First-principles data

hybrid DFT (HSE06) run on Ti6Rh7Al16 (Fm-3m, No. 225), Rh-site Ni (site 1 of 2), on 1 of 7 sublattice sites finished: substitution energy E_sub = 0.89 eV
DFT-PBEsol run on alpha-rubidium azide (I4/mcm, No. 140), Rb-site Ra, on 1 of 8 sublattice sites (remark: doubtful) finished: net magnetic moment of the simulation cell (spin only) = 0.171 μ_B, largest local spin magnetic moment μ_spin = 0.009 μ_B
DFT (r2SCAN) run on Ga5AlN6 (Pmm2, No. 25), Ga-site Hg (site 1 of 3), on 1 of 20 sublattice sites finished: substitution energy E_sub = 5.51 eV
SCAN+rVV10 run on Ga2Al2NP3 (P3m1, No. 156), (11-20) slab, slab thickness = 5.5 Å finished: valence band maximum below the vacuum level = 5.81 eV
DFT (r2SCAN) run on Li6P2Te7Se (Pm, No. 6) finished: K0 = 22 GPa
DFT (r2SCAN) run on In4GaAsSb4 (Imm2, No. 44), (010) slab, slab thickness = 9.0 Å finished: valence band maximum below the vacuum level = 4.74 eV
DFT-PBEsol run on Ba2SiTe4 (P2_1/m, No. 11) finished: heat of formation = -1.07 eV per atom
DFT (r2SCAN) run on La5YIn6 (C2/m, No. 12), neutral vacant In site (next to 6 In, 7 La and 1 Y), 24-atom simulation cell, with respect to the elemental phases finished: defect formation energy = 1.61 eV
SevenNet-l3i5 (machine-learned potential) run on Cu2PS4 (I-42m), As substituting for P, 1 in 8 finished: substitution energy E_sub = 0.98 eV
hybrid DFT (HSE06) run on Sc8Si (I4/mmm, No. 139) finished: heat of formation = -0.09 eV per atom
rMS-RPBEl run on Ge (P43212), (100) surface, 8.9 Å film, hydrogen-capped finished: calculated band gap = 1.22 eV
DFT-PBEsol run on Tl5F3Br2 (C2/m, No. 12), (010) slab, slab thickness = 4.3 Å finished: EA = 1.85 eV
SCAN+rVV10 run on Sr2Pt4Si3 (C2, No. 5) (remark: doubtful: the cell's symmetry or starting geometry may have kept it from a lower structure) finished: electronic DOS in a window of about ±0.4 eV centered on the Fermi energy = 0.513 states/eV per atom
DFT-PBEsol run on Mn3Sn (P63/mmc), As substituting for Sn, 1 in 6 finished: electronic DOS in a window of about ±0.4 eV centered on the Fermi energy = 1.158 states/eV per atom, degree of spin polarisation around EF = 31.44 %, net magnetic moment of the simulation cell (spin only) = 29.42 μ_B, largest local spin magnetic moment μ_spin = 1.721 μ_B
DFT-PBEsol run on AgAsS (Pnma, No. 62), (001) slab, slab thickness = 5.9 Å finished: E_surf = 0.73 J/m²
hybrid DFT (HSE06) run on MgHf2Pt4Zn (R-3m), (10-10) surface, 3.9 Å film (remark: doubtful: it includes the strain energy of another functional's geometry) finished: E_surf = 1.63 J/m²